First-principles data

r²SCAN gives Au₂RhSr₃ (space group Pnma) a mean atoms-in-molecules (AIM) basin volume for Sr of 21.5 Å^3, a mean atoms-in-molecules (AIM) basin volume for Rh of 28.5 Å^3 and a mean atoms-in-molecules (AIM) basin volume for Au of 39.8 Å^3.

r²SCAN predicts that Re₃Tc (space group P6₃/mmc) has a mean atoms-in-molecules (AIM) basin volume for Re of 14.9 Å^3 and a mean atoms-in-molecules (AIM) basin volume for Tc of 13.6 Å^3.

r²SCAN predicts that B₆Ti₂V (space group P6/mmm) has a mean atoms-in-molecules (AIM) basin volume for Ti of 8.1 Å^3, a mean atoms-in-molecules (AIM) basin volume for V of 8.4 Å^3 and a mean atoms-in-molecules (AIM) basin volume for B of 8.3 Å^3.

r²SCAN+rVV10 predicts that C₁₂H₈O₄ (space group P1̄) has a mean atoms-in-molecules (AIM) basin volume for C of 9.4 Å^3, a mean atoms-in-molecules (AIM) basin volume for H of 5.4 Å^3 and a mean atoms-in-molecules (AIM) basin volume for O of 16.9 Å^3.

r²SCAN predicts that Cd₂Na₂O₆Po (space group C2/m) has a mean atoms-in-molecules (AIM) basin volume for Na of 8.6 Å^3, a mean atoms-in-molecules (AIM) basin volume for Cd of 14.9 Å^3, a mean atoms-in-molecules (AIM) basin volume for Po of 11.9 Å^3 and a mean atoms-in-molecules (AIM) basin volume for O of 16.1 Å^3.

r²SCAN gives ordered SrIn₀.₅Ga₂Al₁.₅ (space group P4̄m2) a mean atoms-in-molecules (AIM) basin volume for Sr of 19.8 Å^3, a mean atoms-in-molecules (AIM) basin volume for In of 25.3 Å^3, a mean atoms-in-molecules (AIM) basin volume for Ga of 27.7 Å^3 and a mean atoms-in-molecules (AIM) basin volume for Al of 15.4 Å^3.

r²SCAN+rVV10 gives SbSe₈Zr₃ (space group R3̄m) a mean atoms-in-molecules (AIM) basin volume for Zr of 13.4 Å^3, a mean atoms-in-molecules (AIM) basin volume for Sb of 18.9 Å^3 and a mean atoms-in-molecules (AIM) basin volume for Se of 32.6 Å^3.

r²SCAN predicts that strontium metaniobate (SrNb₂O₆) (space group Pbam) has a mean atoms-in-molecules (AIM) basin volume for Sr of 17.3 Å^3, a mean atoms-in-molecules (AIM) basin volume for Nb of 9.2 Å^3 and a mean atoms-in-molecules (AIM) basin volume for O of 14.1 Å^3.